The reaction Mo(C6H6)2 → C12H11Mo* + H* (by C-H scission, on the surface's metal atoms) at a full inhibitor layer of aniline (bound by aniline → C6H6N* + ½ H2; 4.5 per nm²) on clean TiN(100) (1.78 nm² cell, gas at 10 Pa) was studied in transition-state theory on r²SCAN+rVV10 (remark: not checked against measurements; a spectator ligand has slipped on or left its metal; a structure isn't fully relaxed; with estimated vibrations), where its log10 γ (γ = reaction probability per collision) at 250 °C equals -38.0.